monoclinic hafnium(IV) oxide in No. 14, Zr–O defect pair (Zr_{Hf}–O_{i}), charge -1, spin 1/2, about C1 symmetry, nucleus: O with 1 O at 2.03 Å and 3 Hf at 2.08 to 2.20 Å, 2.03 Å from the atom with the most spin by DFT-HSE06 (remark: this charge is never the stable one) → net p spin on the atom (in its PAW sphere) 0.335 electrons
theta-aluminum(III) oxide, Hf–H defect pair (Hf_{Al}–H_{i}), charge -1, spin 1/2, on the Al site with 6 O at a mean 1.93 Å, about Cs symmetry, nucleus: O with 3 Al at 1.86 to 1.94 Å and 1 Hf at 2.10 Å, 2.1 Å from the atom with the most spin by DFT-HSE06 → net p spin on the atom (in its PAW sphere) 0.039 electrons
wurtzite aluminium nitride in No. 186, substitutional Ru on the Al site, charge -2, spin 3/2, about C3v symmetry, nucleus: N with 3 Al at 1.81 to 1.82 Å and 1 Ru at 2.21 Å, 2.21 Å from the atom with the most spin, mean of 3 alike by DFT-HSE06 → net p spin on the atom (in its PAW sphere) 0.038 electrons